Computed values

Ag2HgSnTeSe3 (Cm) by HSE06+D3 → theoretical band gap E_g 0.36 eV
Na6TlSr18Ru5O36 (P-3) by HSE06 → theoretical band gap E_g 0.81 eV
Pb7Al16SbTe32 (I422) by HSEsol → theoretical band gap E_g 0.00 eV
Ba2HgO3 (R-3m) by HSE06 → theoretical band gap E_g 3.52 eV
CsYS4 (P4/nbm) by r²SCAN+rVV10 → theoretical band gap E_g 1.36 eV
Sr16Nb7VO24N8 (Amm2) by G0W0 with spin-orbit coupling → theoretical band gap E_g 1.78 eV
V3MoO6 (R3) by HSE06 → theoretical band gap E_g 1.54 eV
ordered Sc0.5In0.5N (Pna21) by DD-r²SCANH with spin-orbit coupling → theoretical band gap E_g 3.43 eV